First-principles data

Crystal	System	Method	Remark	Result
isolated Rb⁰–Os⁰ atom pair	lowest electronic state found, head-on collision, by centre-of-mass energy	scalar-relativistic r2SCAN	not checked against measurements	distance of closest approach (at 300 eV) 0.942 Å; distance of closest approach (at 1000 eV) 0.698 Å; distance of closest approach (at 3000 eV) 0.514 Å
an isolated pair of neutral Ar and Cd atoms	lowest electronic state found, head-on collision, by centre-of-mass energy	scalar-relativistic MP2	not checked against measurements	distance of closest approach (at 1000 eV) 0.584 Å; distance of closest approach (at 3000 eV) 0.395 Å
an isolated pair of neutral Ag and Hg atoms	lowest electronic state found, head-on collision, by centre-of-mass energy	scalar-relativistic CCSD(T)	not checked against measurements	distance of closest approach (at 1 eV) 2.230 Å; distance of closest approach (at 3 eV) 2.047 Å; distance of closest approach (at 10 eV) 1.804 Å; distance of closest approach (at 30 eV) 1.559 Å; distance of closest approach (at 100 eV) 1.272 Å
isolated neutral Rb–Rb diatomic system	lowest electronic state found, head-on collision, by centre-of-mass energy	scalar-relativistic PBE0	not checked against measurements	distance of closest approach (at 1000 eV) 0.630 Å; distance of closest approach (at 3000 eV) 0.4469 Å
isolated H⁰–Lu⁰ atom pair	lowest electronic state found, head-on collision, by centre-of-mass energy	scalar-relativistic CCSD(T)	not checked against measurements	distance of closest approach (at 1000 eV) 0.2204 Å; distance of closest approach (at 3000 eV) 0.1266 Å
isolated Cl⁰–Kr⁰ atom pair	lowest electronic state found, head-on collision, by centre-of-mass energy	scalar-relativistic PBE0	not checked against measurements	distance of closest approach (at 1000 eV) 0.530 Å; distance of closest approach (at 3000 eV) 0.3544 Å
isolated Co⁰–Sr⁰ atom pair	lowest electronic state found, head-on collision, by centre-of-mass energy	scalar-relativistic LDA	not checked against measurements	distance of closest approach (at 1000 eV) 0.586 Å; distance of closest approach (at 3000 eV) 0.407 Å
isolated Tc⁰–Sn⁰ atom pair	lowest electronic state found, head-on collision, by centre-of-mass energy	scalar-relativistic LDA	not checked against measurements	distance of closest approach (at 1 eV) 1.891 Å; distance of closest approach (at 3 eV) 1.829 Å; distance of closest approach (at 10 eV) 1.684 Å; distance of closest approach (at 30 eV) 1.476 Å; distance of closest approach (at 100 eV) 1.199 Å; distance of closest approach (at 300 eV) 0.943 Å
an isolated pair of neutral Ca and Pt atoms	lowest electronic state found, head-on collision, by centre-of-mass energy	scalar-relativistic r2SCAN	not checked against measurements; lacks spin-orbit coupling, which matters here	distance of closest approach (at 1 eV) 1.693 Å; distance of closest approach (at 3 eV) 1.634 Å; distance of closest approach (at 10 eV) 1.500 Å; distance of closest approach (at 30 eV) 1.317 Å; distance of closest approach (at 100 eV) 1.075 Å
isolated K⁰–La⁰ atom pair	lowest electronic state found, head-on collision, by centre-of-mass energy	scalar-relativistic CCSD(T)	not checked against measurements	distance of closest approach (at 1 eV) 2.533 Å; distance of closest approach (at 3 eV) 2.231 Å; distance of closest approach (at 10 eV) 1.877 Å; distance of closest approach (at 30 eV) 1.526 Å; distance of closest approach (at 100 eV) 1.164 Å; distance of closest approach (at 300 eV) 0.872 Å
an isolated pair of neutral Ni and Ru atoms	lowest electronic state found, head-on collision, by centre-of-mass energy	scalar-relativistic CCSD(T)	not checked against measurements	distance of closest approach (at 1 eV) 1.695 Å; distance of closest approach (at 3 eV) 1.617 Å; distance of closest approach (at 10 eV) 1.447 Å; distance of closest approach (at 1000 eV) 0.604 Å; distance of closest approach (at 3000 eV) 0.4295 Å
isolated Ti⁰–Hg⁰ atom pair	lowest electronic state found, head-on collision, by centre-of-mass energy	scalar-relativistic LDA	not checked against measurements	distance of closest approach (at 1 eV) 2.076 Å; distance of closest approach (at 3 eV) 1.919 Å; distance of closest approach (at 10 eV) 1.673 Å; distance of closest approach (at 30 eV) 1.409 Å; distance of closest approach (at 100 eV) 1.117 Å; distance of closest approach (at 300 eV) 0.873 Å
an isolated pair of neutral Cl and Te atoms	lowest electronic state found, head-on collision, by centre-of-mass energy	scalar-relativistic ωB97M-V	not checked against measurements	distance of closest approach (at 1000 eV) 0.590 Å; distance of closest approach (at 3000 eV) 0.3964 Å
isolated Be⁰–Zn⁰ atom pair	lowest electronic state found, head-on collision, by centre-of-mass energy	scalar-relativistic CCSD(T)	not checked against measurements	distance of closest approach (at 1000 eV) 0.2983 Å; distance of closest approach (at 3000 eV) 0.1813 Å
isolated S⁰–Sr⁰ atom pair	lowest electronic state found, head-on collision, by centre-of-mass energy	scalar-relativistic MP2	not checked against measurements	distance of closest approach (at 1000 eV) 0.530 Å; distance of closest approach (at 3000 eV) 0.354 Å
isolated Cl⁰–Ni⁰ atom pair	lowest electronic state found, head-on collision, by centre-of-mass energy	scalar-relativistic MP2	not checked against measurements	distance of closest approach (at 1 eV) 1.513 Å; distance of closest approach (at 3 eV) 1.453 Å; distance of closest approach (at 10 eV) 1.315 Å; distance of closest approach (at 30 eV) 1.123 Å; distance of closest approach (at 100 eV) 0.882 Å; distance of closest approach (at 300 eV) 0.686 Å
isolated K⁰–As⁰ atom pair	lowest electronic state found, head-on collision, by centre-of-mass energy	scalar-relativistic CCSD(T)	not checked against measurements	distance of closest approach (at 1000 eV) 0.527 Å
isolated Be⁰–B⁰ atom pair	lowest electronic state found, head-on collision, by centre-of-mass energy	scalar-relativistic LDA	not checked against measurements	distance of closest approach (at 1 eV) 1.287 Å; distance of closest approach (at 3 eV) 1.193 Å; distance of closest approach (at 10 eV) 0.992 Å; distance of closest approach (at 30 eV) 0.705 Å; distance of closest approach (at 100 eV) 0.4434 Å; distance of closest approach (at 300 eV) 0.2805 Å
isolated Pt⁰–Au⁰ atom pair	lowest electronic state found, head-on collision, by centre-of-mass energy	scalar-relativistic r2SCAN	not checked against measurements	distance of closest approach (at 300 eV) 1.029 Å; distance of closest approach (at 1000 eV) 0.787 Å; distance of closest approach (at 3000 eV) 0.594 Å
an isolated pair of neutral As and Kr atoms	lowest electronic state found, head-on collision, by centre-of-mass energy	scalar-relativistic PBE0	not checked against measurements	distance of closest approach (at 1000 eV) 0.613 Å; distance of closest approach (at 3000 eV) 0.4271 Å
isolated Cr⁰–Rb⁰ atom pair	lowest electronic state found, head-on collision, by centre-of-mass energy	scalar-relativistic LDA	not checked against measurements	distance of closest approach (at 1 eV) 2.095 Å; distance of closest approach (at 3 eV) 1.873 Å; distance of closest approach (at 10 eV) 1.591 Å; distance of closest approach (at 30 eV) 1.323 Å; distance of closest approach (at 100 eV) 1.040 Å; distance of closest approach (at 300 eV) 0.805 Å
isolated C⁰–Zr⁰ atom pair	lowest electronic state found, head-on collision, by centre-of-mass energy	scalar-relativistic PBE0	not checked against measurements	distance of closest approach (at 1 eV) 1.319 Å; distance of closest approach (at 3 eV) 1.275 Å; distance of closest approach (at 10 eV) 1.173 Å; distance of closest approach (at 30 eV) 1.023 Å; distance of closest approach (at 100 eV) 0.812 Å; distance of closest approach (at 300 eV) 0.604 Å
isolated O⁰–F⁰ atom pair	lowest electronic state found, head-on collision, by centre-of-mass energy	scalar-relativistic ωB97M-V	not checked against measurements; the basis may hold a barely bound electron too tightly	distance of closest approach (at 30 eV) 0.765 Å
an isolated pair of neutral W and Bi atoms	lowest electronic state found, head-on collision, by centre-of-mass energy	scalar-relativistic Hartree-Fock	not checked against measurements; lacks spin-orbit coupling, which matters here	distance of closest approach (at 1 eV) 2.347 Å; distance of closest approach (at 3 eV) 2.173 Å; distance of closest approach (at 10 eV) 1.913 Å; distance of closest approach (at 30 eV) 1.638 Å; distance of closest approach (at 100 eV) 1.321 Å